DFT results

AuCaAs [P-62m] | hybrid DFT (HSE06) (remark: doubtful: it includes the strain energy of another functional's geometry) | energy relative to the P63mc structure 57.06 meV/atom